Calculated properties

crystal; symmetry; system; theory; result
Ba2Zn2Se3S; No. 6; -; PBEsol; formation enthalpy -1.3 eV atom⁻¹
TiAl5; No. 12; substitutional In on the Al site (site 1 of 3), 1 out of 30; PBEsol; substitution energy 0.7 eV